r2SCAN+rVV10 run on amorphous Ge30Sb21Se26S23 (remark: a learned potential made the glass) finished: electronic dielectric constant ε_el = 11.7, static dielectric constant = 24.8
r2SCAN+rVV10 run on amorphous Ge50Se25S25 (remark: a learned potential made the glass) finished: electronic dielectric constant ε_el = 10.2, static dielectric constant = 18.6
r2SCAN+rVV10 run on amorphous Ge20Sb22Te27Se31 (remark: a learned potential made the glass) finished: electronic dielectric constant ε_el = 14.5, static dielectric constant = 29.2